{"compound": "SrCu2S4", "space_group": "I4_1/a, no. 88", "method": "GGA-PBEsol", "enthalpy of formation [eV atom⁻¹]": -0.63}
{"compound": "C5H5Cl3Hf", "space_group": "P2_1/m, no. 11", "system": "at 1.5 GPa", "method": "r2SCAN+D3(BJ)", "volume per atom [Å^3/atom]": 13.3}
{"compound": "HfIrIn5", "space_group": "P4/mmm", "method": "MS-B86bl", "volume per atom [Å^3/atom]": 21.7}
{"compound": "Ti2IrPtNi2Zn2", "space_group": "P-4m2, no. 115", "method": "r²SCAN", "calculated density [g cm⁻³]": 11.22, "nearest-neighbor distance averaged over all atoms [angstrom]": 2.594, "unit-cell parameter a [angstrom]": 4.322, "c-axis lattice parameter [angstrom]": 5.794, "⟨d⟩ from the Zn site to its 8 NNs [angstrom]": 2.602}
{"compound": "Pb4CdS2Te3", "space_group": "Cm, no. 8", "system": "at 4 GPa", "method": "r²SCAN", "d_max from Te to its first coordination shell [angstrom]": 3.862, "relative volume change [%]": -8.982}
{"compound": "ScSiGe", "space_group": "Cmcm, no. 63", "method": "HSE", "remark": "doubtful", "mean density of states in a window of roughly ±0.2 eV centred on EF [states/eV per atom]": 0.345}
{"compound": "RuNi3Pt2", "space_group": "P3m1, no. 156", "system": "cell parameters taken from RuNi3Cu2", "method": "r²SCAN", "magnetization M [μB per atom]": 0.33}
{"compound": "Au3NbTe4", "space_group": "P-42m", "method": "r²SCAN", "total energy with respect to the P-43m-ordered phase [meV/atom]": 184.9}